Simulation summary

Calculations on the cubic CoCuAl₂(110) surface in Fm3̄m (8.2 Å film) with GGA-PBEsol yield a calculated E_gap of 0.00 eV. With MACE-MPA-0 (machine-learned potential), we obtain for monoclinic ordered Ba₀.₅Sr₀.₅PdZn in C2/m a cell volume per atom of 26.0 A^3/atom. Calculations on monoclinic WPt₂Ni₂ in C2/m with optB88-vdW (remark: doubtful: it includes the strain energy of another functional's geometry) yield an enthalpy of formation of -0.22 eV atom⁻¹. With AM05, we obtain for the point defect Pd_Ir (12-fold site) in tetragonal Hf₃Ir₅B₂ in P4/mbm (10% Pd) an average DOS within approximately ±0.4 eV of the Fermi level of 0.391 states/eV per atom. Calculations on the point defect Ptᵢ (q = 0) in tetragonal SrMg₂PtGe in I4mm (25-atom cell) with r2SCAN-L yield an average DOS within approximately ±0.4 eV of the Fermi level of 0.437 states/eV per atom. Calculations on a neutral Te vacancy (site 6 of 6) in Cd2HgZn3Te6 in Pm (24-atom cell, from the pure elements) with GGA-PBEsol yield an E_f of 1.87 eV. With GGA-PBEsol, we obtain for Hf6AlN in R-3 a bulk elastic modulus of 132 GPa. With r2SCAN+D3(BJ)-ATM, we obtain for a sheet of monoclinic InSbS₂Se in P2₁/m (1 layer) a VBM depth below vacuum of 6.01 eV. Calculations on orthorhombic NiPd₇Cu₂ in Amm2 with EAM (force field) yield a polycrystalline transverse sound velocity of 2.095 km/s and a Debye characteristic temperature from elastic data of 292.2 K. With WC, we obtain for the (110) surface of MgY5Sc4 in P4/mmm (7.3 Å film) an average DOS within approximately ±0.2 eV of the Fermi level of 2.112 states/eV per atom. Calculations on the point defect S_O (site 6 of 8) in triclinic bismuth orthoniobate in P1̄ (1 in 16) with GGA-PBEsol yield a substitutional energy of 3.31 eV. Calculations on a sheet of monoclinic Hf₂NbTe₆ in C2/m (2 layers) with HSE06+D3(BJ) yield a workfunction of 4.76 eV. With GGA-PBEsol, we obtain for monoclinic Ba₂PdGa₂ in C2/m a shortest interatomic distance of 2.554 Å. With HISS, we obtain for Ba2Au6Tl3In3 in Pm an average DOS within approximately ±0.4 eV of the Fermi level of 0.308 states/eV per atom and a ΔH_mix relative to BaAu₃In₃ (Pmmn) and BaAu₃Tl₃ (Pmmn) of 1.856 meV per atom. With GGA-PBEsol, we obtain for monoclinic Mo₃Al₈ in C2/m an average DOS within approximately ±0.4 eV of the Fermi level of 0.203 states/eV per atom. Calculations on the point defect Zr_Rh (q = 0) in cubic ZrRhAs in F4̄3m (24-atom cell) with HSE (remark: doubtful: the moment doesn't fit the electron count, so bands are partly filled on this k-mesh) yield a calculated HOMO-LUMO gap of 0.000 eV, a cell spin magnetic moment of 3.25 Bohr magnetons and a highest spin magnetic moment among all atomic sites of 0.850 Bohr magnetons.